First-principles data

GGA-PBEsol gives a (11$\bar{2}$0)-oriented surface of In$_{3}$Se in R$\bar{3}$m (film 7.8 angstroms in thickness) a surface formation energy of 0.40 J/m².

r2SCAN meta-GGA predicts that a Sn atom occupying a Mo lattice site (SnMo) (10-fold site) in MoAl$_{4}$ in Cm (1/6 substitution) has an average DOS within approximately ±0.4 eV of the Fermi level of 0.243 states/eV per atom.

optB88-vdW predicts that an Al atom occupying a Ga lattice site (AlGa) in Mg$_{2}$RhGa in P6$_{3}$/mmc (1/8 substitution) has an average DOS within approximately ±0.4 eV of the Fermi level of 0.500 states/eV per atom.

DFT-LDA gives an Ag atom occupying an In lattice site (AgIn) in Ir$_{3}$InAl$_{2}$ in P4/mmm (1/4 substitution) an average DOS within approximately ±0.4 eV of the Fermi level of 0.279 states/eV per atom.

GGA-PBEsol gives a (1 0 0)-oriented surface of KLiCrO$_{4}$ in I$\bar{4}$ (film 11.0 angstroms in thickness) a conduction band minimum below the vacuum level of 3.07 eV.

vdW-DF-C09 gives a (1 1 0)-oriented surface of D03 V$_{3}$Al (film 4.2 angstroms in thickness) a workfunction of 4.17 eV.

HSEsol gives a (1 0 0)-oriented surface of hashemite (BaCrO$_{4}$) (film 9.0 angstroms in thickness) a calculated VBM–CBM gap of 4.03 eV. Experiment gives bulk BaCrO4 (Pnma) a band gap of 2.6 eV.

r2SCAN+rVV10 gives a (1 0 1)-oriented surface of Ta$_{4}$VMn$_{5}$ in P4/mmm (film 11.7 angstroms in thickness) a workfunction of 3.97 eV.

PET-OMAD-S+D3(BJ) (machine-learned potential) gives a sheet of In6TeS2Se3 in Cm (1 layer) a heat of formation of -0.33 eV/atom.

HISS gives a thin (0001)-oriented layer of Sc$_{2}$Ni$_{6}$Si (thickness ≈ 11 Å, indices referred to the ordered cell, Pt substituted for the outermost Ni) an average DOS within approximately ±0.2 eV of the Fermi level of 0.339 states/eV per atom.

r2SCAN meta-GGA gives AgIn$_{2}$Sn$_{2}$ in I4mm a mean atomic volume of 24.6 Å3/atom.

GGA-PBEsol predicts that Co substituting for Ca in titanite-type CaGe2O5 in C2/c (1 in 4) (remark: doubtful) has a calculated widest DOS gap near the Fermi level E$_{F}$ of 0.904 eV.

GGA-PBEsol predicts that an Y atom occupying an In lattice site (YIn) (11-fold site) in Pt$_{2}$In$_{3}$ in P$\bar{3}$m1 (1/18 substitution) has an average DOS within approximately ±0.4 eV of the Fermi level of 0.266 states/eV per atom.

r2SCAN+SOC predicts that a Ga atom occupying a Sb lattice site (GaSb) in La$_{2}$YSb$_{2}$ in P4/mbm (1/16 substitution) (remark: doubtful: it includes the strain energy of another functional's geometry) has a substitution energy of 1.36 eV.

HSE06 hybrid DFT predicts that an Ir atom occupying a Rh lattice site (IrRh) in CaAgRhH$_{6}$ in F$\bar{4}$3m (1/4 substitution) has a substitution energy of -0.32 eV.

rigid-ion Morse (force field) gives a (10$\bar{1}$0)-oriented surface of MgZn$_{2}$O$_{3}$ in P$\bar{3}$m1 (film 7.8 angstroms in thickness) a surface formation energy of 3.03 J/m².

HSE06 hybrid DFT gives Pt substituting for Li in Na2Li2RuO4 in C2/m (1 in 6) (remark: not the ground state; doubtful) a calculated widest DOS gap near the Fermi level E$_{F}$ of 0.922 eV.

HSE06 hybrid DFT predicts that a neutral Co-on-Ti antisite (CoTi) in Ti$_{6}$Co$_{7}$Al$_{16}$ in Fm$\bar{3}$m (simulation box of 29 atoms) has an average DOS within approximately ±0.4 eV of the Fermi level of 0.330 states/eV per atom.

HISS predicts that the (11-20) surface of Pd2CuIn in P3m1 (8.7 Å film) has a workfunction of 4.17 eV.

rev-vdW-DF2 predicts that the (110) surface of Ti3Ir in Fm-3m (6.6 Å film) has a workfunction of 4.36 eV.

HSE06 hybrid DFT predicts that a neutral O interstitial in CsAu3S2 in P-3m1 (36-atom cell, from the pure elements) (remark: doubtful: it includes the strain energy of another functional's geometry) has a formation enthalpy of 0.33 eV.

GGA-PBEsol gives a Cd atom occupying a La lattice site (CdLa) in Ba$_{2}$LaTaO$_{6}$ in R$\bar{3}$ (1/4 substitution) a largest atomic spin magnetic moment of 0.066 μB.

HSE06 hybrid DFT gives Ca$_{2}$ZnNAs in P4/mmm a heat of formation of -0.85 eV/atom.

HSE06 hybrid DFT predicts that a neutral Sc vacancy in ScPdGa in P-6m2 (36-atom cell, from the pure elements) (remark: doubtful: it includes the strain energy of another functional's geometry) has a formation enthalpy of 3.37 eV.